Calculated properties

barium cerium(IV) phosphate [C2/c] by DFT-r2SCAN → formation energy -3.08 eV/atom
MgAu4 [I4/m] by DFT-r2SCAN → formation energy -0.33 eV/atom
Ag12GaSn3 [P4/mmm] by DFT-r2SCAN → formation energy 0.04 eV/atom
C3In3Ti4W2 [C2/c] by DFT-r2SCAN → formation energy -0.55 eV/atom
CuPd4Ti5 [Pmmm] by DFT-r2SCAN → formation energy -0.45 eV/atom
Sc4SnC2S [P-6m2] by DFT-r2SCAN → formation energy -1.16 eV/atom
C36 ZrFe2 [P63/mmc] by DFT-r2SCAN → formation energy -0.20 eV/atom [measured: ZrFe2 (Fd-3m): formation enthalpy = -75 kJ/mol]
LaNiSi [I41md] by DFT-r2SCAN → formation energy -0.73 eV/atom
IrLa3Si3 [C2/m] by DFT-r2SCAN → formation energy -0.88 eV/atom
Co8NiZr3 [R3m] by DFT-r2SCAN → formation energy -0.17 eV/atom
CaGaGeSr [Amm2] by DFT-r2SCAN → formation energy -0.66 eV/atom
C10H16N6NiO6 [P21/c] by r2SCAN+rVV10 → formation energy -0.24 eV/atom
C9H13NO3S2 [Pmn21] by r2SCAN+rVV10 → formation energy -0.26 eV/atom
InNpO4 [Cmmm] by r2SCAN+U → formation energy -2.65 eV/atom
La7Zr [Fm-3m] by DFT-r2SCAN → formation energy 0.10 eV/atom
SnSr2Te4 [Ama2] by r2SCAN+rVV10 → formation energy -1.20 eV/atom